First-principles data

ZrVNi2Ge4 in P4mm, in the ZrTiNi2Ge4 lattice by r²SCAN+rVV10 → average DOS within approximately ±0.2 eV of the Fermi level 0.503 states/eV per atom, spin polarisation of the electronic states near the Fermi level -26.05 %, highest spin moment of any atom 1.120 μB
Sc2SeTe in R-3m by r2SCAN → average DOS within approximately ±0.2 eV of the Fermi level 0.554 states/eV per atom, ⟨vF⟩ 3.252 10⁵ m/s
Ti3Ru in Immm, on the lattice of Zr3Ru by HSE06 → average DOS within approximately ±0.2 eV of the Fermi level 0.847 states/eV per atom, ⟨vF⟩ 2.252 10⁵ m/s
CaYIr2Ga in Imm2, strained +3% in shear between [001] and [100] by optB88-vdW → average DOS within approximately ±0.2 eV of the Fermi level 0.544 states/eV per atom
Cu4Sn in I4/m, -0.8% biaxial strain parallel to (001) by HSE06 → average DOS within approximately ±0.2 eV of the Fermi level 0.180 states/eV per atom, strain energy Es 0.516 meV atom⁻¹, mean in-plane normal stress in the tension-positive convention -0.938 GPa
Ir3Ga2Al in P4/mmm, +1.5% biaxial strain in the (001) plane by HSE06 (remark: doubtful: the average over energy may be far from the value at the Fermi level itself, and can even change the other way) → average DOS within approximately ±0.2 eV of the Fermi level 0.258 states/eV per atom
VPd2Pt in P4/mmm, -2.4% biaxial strain parallel to (100) by PBEsol → average DOS within approximately ±0.2 eV of the Fermi level 1.044 states/eV per atom, ⟨vF⟩ 2.447 10⁵ m/s, spin polarisation of the electronic states near the Fermi level 84.57 %, highest spin moment of any atom 1.302 μB, strain energy Es 17.40 meV atom⁻¹, mean in-plane normal stress in the tension-positive convention -8.401 GPa
ZrTa2TiSi2 in Cm by PBEsol → average DOS within approximately ±0.2 eV of the Fermi level 0.593 states/eV per atom, GH 120.5 GPa, Hill Young's modulus EH 295.7 GPa, ⟨ρλ⟩ (orientational average) 13.46 10⁻¹⁶ Ω m², Poisson's ratio (Hill) 0.227, polycrystalline longitudinal sound velocity 6.005 km s⁻¹
CaVB4 in P6/mmm by optB88-vdW → average DOS within approximately ±0.2 eV of the Fermi level 0.409 states/eV per atom
IrRu3 in Pmmm by PBEsol → average DOS within approximately ±0.2 eV of the Fermi level 0.936 states/eV per atom, ⟨vF⟩ 5.808 10⁵ m/s, directionally averaged bare plasma frequency 9.660 eV, ⟨ρλ⟩ (orientational average) 4.002 10⁻¹⁶ Ω m²
ZnPI in Cmcm by r²SCAN+D3(BJ) → average DOS within approximately ±0.2 eV of the Fermi level 0.171 states/eV per atom
ScTiAl6 in P-6m2 by optB86b-vdW → average DOS within approximately ±0.2 eV of the Fermi level 0.440 states/eV per atom
YZrBi in I4/mmm, in the ScZrBi lattice by PBEsol → average DOS within approximately ±0.2 eV of the Fermi level 0.796 states/eV per atom
Re2S3Se in Pm by rVV10 → average DOS within approximately ±0.2 eV of the Fermi level 0.315 states/eV per atom
Ta2W3Ti2 in R-3m, on the lattice of Ta2W3Mo2 by r2SCAN → average DOS within approximately ±0.2 eV of the Fermi level 1.178 states/eV per atom
Hf2Sn in Cmmm, +2% biaxial strain parallel to (100) by LDA → average DOS within approximately ±0.2 eV of the Fermi level 0.746 states/eV per atom, strain energy Es 7.153 meV atom⁻¹, mean in-plane normal stress in the tension-positive convention 2.546 GPa
Ta2CrIr in P4/mmm, under 4 GPa by PBEsol → average DOS within approximately ±0.2 eV of the Fermi level 0.665 states/eV per atom, ⟨vF⟩ 3.944 10⁵ m/s
NbTi3Si2Ge2 in Pmmm by HSE06 → average DOS within approximately ±0.2 eV of the Fermi level 0.430 states/eV per atom
ZrTiNbN3 in P3m1 by HSE06 → average DOS within approximately ±0.2 eV of the Fermi level 0.317 states/eV per atom, GH 169.6 GPa, Hill Young's modulus EH 428.8 GPa, elastic constant C11 508.0 GPa, elastic constant C12 165.4 GPa, elastic constant C13 226.0 GPa
PdPt5Ag2 in Immm, uniaxial strain ∥ [001]: -1.6% by rMS-RPBEl → average DOS within approximately ±0.2 eV of the Fermi level 0.956 states/eV per atom, strain energy Es 1.886 meV atom⁻¹, stress along the uniaxial loading direction (positive for tension) -2.363 GPa
Ag3In in I4/mmm by r²SCAN+rVV10 → average DOS within approximately ±0.2 eV of the Fermi level 0.275 states/eV per atom, ⟨vF⟩ 13.50 10⁵ m/s, directionally averaged bare plasma frequency 8.807 eV, unscreened plasma energy in the basal plane 8.789 eV, intraband plasma frequency ωp (E ∥ c) 8.842 eV, ⟨ρλ⟩ (orientational average) 8.952 10⁻¹⁶ Ω m²
CaCuO2 in P4/mmm, +2% strain along [100], no Poisson relaxation by PBEsol → average DOS within approximately ±0.2 eV of the Fermi level 0.181 states/eV per atom, ⟨vF⟩ 6.563 10⁵ m/s, strain energy Es 4.411 meV atom⁻¹, stress along the uniaxial loading direction (positive for tension) 5.945 GPa
AuZn4 in Immm, in the AuAg4 lattice by r2SCAN → average DOS within approximately ±0.2 eV of the Fermi level 0.320 states/eV per atom
Ta4Cr in R-3m by WC → average DOS within approximately ±0.2 eV of the Fermi level 1.162 states/eV per atom